- gas-phase reaction As(CF3)Cl2 → AsCl2 + CF3: a collision-limit estimate on ωB97M-V//PBE0-D3(BJ) (remark: not checked against measurements) log10 of an upper bound on the high-pressure rate constant in s⁻¹ (200 °C) -7.1, log10 of an upper bound on the high-pressure rate constant in s⁻¹ (300 °C) -2.5, log10 of an upper bound on the high-pressure rate constant in s⁻¹ (400 °C) 0.6
- gas-phase reaction Sn(iPr-amd)2 → Sn(iPr-amd) + iPr-amd, iPr-amd: N,N'-diisopropylacetamidinato: a collision-limit estimate on ωB97M(2)//PBE0-D3(BJ) (remark: not checked against measurements) log10 of an upper bound on the high-pressure rate constant in s⁻¹ (200 °C) -11.9, log10 of an upper bound on the high-pressure rate constant in s⁻¹ (300 °C) -5.9, log10 of an upper bound on the high-pressure rate constant in s⁻¹ (400 °C) -1.7